Simulation summary

formula; symmetry; case; method; remark; result
Ga5Al3PSb7; Pmm2; -; r²SCAN; -; mh* (harmonic average over directions) 0.124 m₀
Bi2 Mg1 O6; P-31m; -; r²SCAN; doubtful; mh* (harmonic average over directions) 3.672 m₀
PbBi2S4; Cmcm; -; MS-B86bl; doubtful; mh* (harmonic average over directions) 0.659 m₀
Mg1 N2 Zr1; P3m1; -; BLYP; -; mh* (harmonic average over directions) 0.582 m₀
Cs2PbZn2S4; C2/m; +1.6% biaxial strain in the (001) plane, other dimensions held; SCAN; -; mh* (harmonic average over directions) 1.248 m₀
C4Br4S3; P-1; at 1 GPa; HSE06+D3; doubtful: two programs disagree under rVV10; mh* (harmonic average over directions) 2.825 m₀
HfGeO4; P-4m2; -; r²SCAN; doubtful; mh* (harmonic average over directions) 1.628 m₀
Br3 F1; Cmc2_1; -; r2SCAN+D3(BJ); -; mh* (harmonic average over directions) 2.303 m₀
C14H16N2Te6; P-1; at p = 4 GPa; r2SCAN+D3(BJ); -; mh* (harmonic average over directions) 1.360 m₀
C3H12AlN; R3m; +3.6% biaxial strain parallel to (11-20); rVV10; doubtful; mh* (harmonic average over directions) 3.527 m₀
C7H5P; Pc; on the lattice of C7H5As; r2SCAN+D3(BJ); doubtful; mh* (harmonic average over directions) 3.096 m₀
Ag1 Al2 Cu1 S2 Te2; C2; P1 chemical order, 50% hetero-pairs; PBEsol+D3(BJ); doubtful; mh* (harmonic average over directions) 0.526 m₀
Br1 C7 F4 N1; Pna2_1; at p = 3 GPa; r2SCAN+D3(BJ)+SOC; -; mh* (harmonic average over directions) 1.967 m₀
Hf1 S6 Sn2; C2/m; -; LMBJ; -; mh* (harmonic average over directions) 0.950 m₀
Ga4 S1 Se3; P6_3mc; -1.2% [1-100] uniaxial strain; EV93; -; mh* (harmonic average over directions) 0.423 m₀
O4 Ti1 Zr1; C2/m; -; v2-sregTM; -; mh* (harmonic average over directions) 2.583 m₀
Hg2 Mg2 S1 Se3; P3m1; -; r²SCAN; -; mh* (harmonic average over directions) 0.263 m₀
Au1 Ge4 Rb3; Pmmn; -; GGA-PBEsol; doubtful; mh* (harmonic average over directions) 0.824 m₀
carbon dioxide; Pa-3; -; r2SCAN+rVV10; doubtful; mh* (harmonic average over directions) 5.198 m₀
Be1 Hg1 Mg2 Te4; P3m1; -; GGA-PBEsol; -; "mh* (harmonic average over directions) 0.218 m₀; median energy of optical transitions 4.376 eV"
Hg1 Mg1 Se3 Te1 Zn2; Cm; (001) biaxial strain, ε∥ = +3%, ε⊥ = 0; r²SCAN; -; "mh* (harmonic average over directions) 0.277 m₀; strain energy 15.37 meV per atom; average in-plane normal stress (+ tensile, − compressive) 2.962 GPa"
delafossite ScCuO2; R-3m; +4.5% biaxial strain in the (0001) plane, other dimensions held; TPSS; doubtful; mh* (harmonic average over directions) 1.110 m₀
La2MoO6; I-42m; at 12 GPa; GGA-PBEsol; doubtful; mh* (harmonic average over directions) 1.857 m₀
C26H8Br2F14N2O4; P-1; at p = 1 GPa; LDA; doubtful; mh* (harmonic average over directions) 4.739 m₀
C14H6Mn2O6; P-1; at p = 1.5 GPa; HSE06+D3; doubtful; mh* (harmonic average over directions) 7.015 m₀
Hg1 S4 Zn3; P3m1; -2% biaxial strain parallel to (0001); GLLB-SC; -; mh* (harmonic average over directions) 0.547 m₀
As1 I1 Te1; C2/m; -; vdW-DF; -; "mh* (harmonic average over directions) 0.983 m₀; relative total energy (P3m1 phase taken as zero) 8.37 meV per atom"
BaOsF6; R-3; -; HISS; doubtful; mh* (harmonic average over directions) 7.273 m₀
C20H10N2; P-1; at p = 6 GPa; PBEsol+D3; -; mh* (harmonic average over directions) 2.173 m₀
Bi2 I1 S4 Sc1; C2/m; -; BLYP; doubtful; mh* (harmonic average over directions) 0.446 m₀
ZnInAlTe4; I-4; -; GAM; -; mh* (harmonic average over directions) 0.281 m₀
F2 O3 Sr2 Ti1; P4/nmm; -; GGA-PBEsol; -; mh* (harmonic average over directions) 1.453 m₀